Simulation summary

Within r²SCAN+rVV10 with HSE06 band edges, fcc Co(110)/Rb2TeCl6(110), fit 4 (remark: this method failed a lab check: a barrier's change between two metals on one substrate) is found to have an electron barrier of 1.57 eV and a hole barrier of 1.51 eV.

Ag(100)/MgGeO3(110) was studied in r²SCAN+rVV10 with HSE06 band edges (remark: this method failed a lab check: a barrier's change between two metals on one substrate), where its electron barrier equals 0.448 eV and its hole barrier equals 4.14 eV.

NbB(111)/CaPdF6(01-12) was studied in r²SCAN+rVV10 with HSE06 band edges (remark: this method failed a lab check: a barrier's change between two metals on one substrate), where its electron barrier equals 0.850 eV and its hole barrier equals 3.58 eV.

Ir(001) in contact with Ca-ended CaZrO3(010) (orthorhombic perovskite type) was studied in r²SCAN+rVV10 with HSE06 band edges, where its electron barrier equals 2.36 eV.

Within r²SCAN+rVV10 with HSE06 band edges, Cu(100)/CaHBr(001) (remark: this method failed a lab check: a barrier's change between two metals on one substrate) is found to have an electron barrier of 1.43 eV and a hole barrier of 3.73 eV.

Ag3Sn(100)/YPtSb(110) was studied in r²SCAN+rVV10 with HSE06 band edges (remark: this method failed a lab check: a barrier's change between two metals on one substrate), where its electron barrier equals 0.700 eV and its hole barrier equals -0.0575 eV.

Pm-3m TmIn3(111) on R3m InSe(0001) was studied in r²SCAN+rVV10 with HSE06 band edges (remark: this method failed a lab check: a barrier's change between two metals on one substrate; 4f levels left out), where its electron barrier equals -0.163 eV and its hole barrier equals 1.29 eV.

Im-3m W(111) on P-3m1 CaMg2Sb2(0001) was studied in r²SCAN+rVV10 with HSE06 band edges (remark: this method failed a lab check: a barrier's change between two metals on one substrate), where its electron barrier equals 0.232 eV and its hole barrier equals 0.942 eV.

Au(111) in contact with Nb2O5(110) (B-type pentoxide type) was studied in r²SCAN+rVV10 with HSE06 band edges, where its electron barrier equals 1.87 eV.

TaSi2(10-11)/cubic GaN(110) was studied in r²SCAN+rVV10 with HSE06 band edges (remark: this method failed a lab check: a barrier's change between two metals on one substrate), where its electron barrier equals 1.05 eV and its hole barrier equals 1.95 eV.

Within r²SCAN+rVV10 with HSE06 band edges, Cu(111) on SrO-ended SrTiO3(001) (cubic perovskite structure) is found to have an electron barrier of 1.49 eV.

Within r²SCAN+rVV10 with HSE06 band edges, NiAl(110) in contact with SrF2(111) (fluorite type) is found to have an electron barrier of 3.08 eV.

Within r²SCAN+rVV10 with HSE06 band edges, Fe3O4(111)/AgCoO2(0001) (remark: this method failed a lab check: a barrier's change between two metals on one substrate) is found to have an electron barrier of 1.50 eV and a hole barrier of 1.29 eV.

Within r²SCAN+rVV10 with HSE06 band edges, LiPb(11-20)/SrIn2P2(0001) (remark: this method failed a lab check: a barrier's change between two metals on one substrate) is found to have an electron barrier of 0.860 eV and a hole barrier of 0.142 eV.

Within r²SCAN with hybrid band edges, a 4H-SiC channel with a B0.8Sr0.2O1.4 dielectric (remark: a learned potential made the glass; this method failed a lab check: barrier for electrons) is found to have an electron barrier of 2.11 eV.

Within r²SCAN+rVV10 with HSE06 band edges, TiN(100)/AgInSe2(110) (remark: this method failed a lab check: a barrier's change between two metals on one substrate) is found to have an electron barrier of 0.0618 eV and a hole barrier of 0.821 eV.

Within r²SCAN+rVV10 with HSE06 band edges, Ti6O(0001)/Ba5Ta4O15(0001) (remark: this method failed a lab check: a barrier's change between two metals on one substrate) is found to have an electron barrier of 0.432 eV and a hole barrier of 3.92 eV.

Al(111) in contact with Al-ended LiAlO2(101) (γ-LiAlO2 type) was studied in r²SCAN+rVV10 with HSE06 band edges, where its electron barrier equals 2.22 eV.

Within r²SCAN+rVV10 with HSE06 band edges, a TiN(110) contact to single-layer ZrNCl (remark: the sheet didn't stay whole; this method failed a lab check: a barrier's change between two contacts, against spectra) is found to have an electron barrier of -0.110 eV and a hole barrier of 2.99 eV.

Na(111)/Na2Te(111) was studied in r²SCAN+rVV10 with HSE06 band edges (remark: this method failed a lab check: a barrier's change between two metals on one substrate), where its electron barrier equals 0.328 eV and its hole barrier equals 2.39 eV.

Within r²SCAN with HSE06 band edges, NiGe on CdZnTe2(001) (remark: this method failed a lab check: a barrier's change between two contacts on one III–V crystal; this method failed a lab check: a barrier's change between two nitrides or other such compounds on Si or Ge) is found to have an electron barrier of 0.722 eV and a hole barrier of 0.754 eV.

Within r²SCAN+rVV10 with HSE06 band edges, LaCd(100)/GaSe(0001) (P63/mmc), fit 2 (remark: this method failed a lab check: a barrier's change between two metals on one substrate) is found to have an electron barrier of 1.40 eV and a hole barrier of 0.393 eV.

Measurements on Au on HfO2 find a Schottky barrier for electrons of 3.7 eV (film, internal photoemission). Au(001) in contact with HfO2(110) (polar orthorhombic hafnia structure) was studied in r²SCAN+rVV10 with HSE06 band edges, where its electron barrier equals 3.31 eV.

NiS(11-20)/WSe2(0001), fit 2 was studied in r²SCAN+rVV10 with HSE06 band edges (remark: this method failed a lab check: a barrier's change between two metals on one substrate), where its electron barrier equals 1.30 eV and its hole barrier equals 0.118 eV.